Computed values

When CdSb2 (P-3m1) is calculated with PBEsol+D3, the density of states within about 0.2 eV of the Fermi level is 0.409 states/eV per atom and the mean Fermi velocity is 8.884 10⁵ m/s.

We ran DFT (LDA) on L12 AuNi3 and found that its volume is 11.7 Å³ per atom.

When As1 Ca1 Cl1 Mg1 (#166) is calculated with HSE06+D3(BJ), the computed band gap is 2.63 eV.

When La1 Ni2 Sn1 (#166) is calculated with vdW-DF-C09, the volume is 19.3 Å³ per atom.